Calculated properties

compound; space group; theory; remark; result
AlAs3GaIn2N; Cm; r2SCAN meta-GGA; without LO-TO splitting; top zone-centre optical mode 601 cm-1
BeCl3Rb; Cmc2_1; G0W0+BSE; -; real part of the complex refractive index at 589 nm with excitonic effects 1.657